{"formula": "Sr2HfS4", "sg": "I4/mmm", "xc": "r²SCAN", "hole effective mass mh* harmonically averaged over directions [mₑ]": 0.801, "median photon energy of the optical transitions [eV]": 5.301}
{"formula": "SrGeS2", "sg": "Pm", "xc": "MS1", "hole effective mass mh* harmonically averaged over directions [mₑ]": 0.658}
{"formula": "Pb2LaNbO6", "sg": "I4/m", "xc": "r²SCAN", "hole effective mass mh* harmonically averaged over directions [mₑ]": 0.672}
{"formula": "ScAuO2", "sg": "R-3m", "xc": "AM05", "hole effective mass mh* harmonically averaged over directions [mₑ]": 0.389}
{"formula": "Sr3Al2O6", "sg": "I4/mmm", "xc": "r²SCAN", "hole effective mass mh* harmonically averaged over directions [mₑ]": 1.093}
{"formula": "Li4HgN2", "sg": "R-3m", "xc": "r²SCAN", "hole effective mass mh* harmonically averaged over directions [mₑ]": 1.171}
{"formula": "RbK2TlCl4", "sg": "P2/m", "xc": "AK13", "remark": "doubtful", "hole effective mass mh* harmonically averaged over directions [mₑ]": 3.061}
{"formula": "NaPbIrH6", "sg": "P3m1", "xc": "MN15-L", "hole effective mass mh* harmonically averaged over directions [mₑ]": 1.540}